Computed values

Crystal, Case, Functional, Remark, Transition level above valence band of amorphous In2O3 (+5/+4) [eV]
O vacancy with added NH near the a-HfO2/a-In2O3 interface, "d_int = 2.4 Å (in a-In2O3, from interface #1)", HSE, one site in one model; a metastable level; the glass itself may hold the carrier; the passivant doesn't stay bonded at the defect; the defect moves or rebonds away from this site; includes a wider rearrangement of the stack; this method missed its lab check, 1.65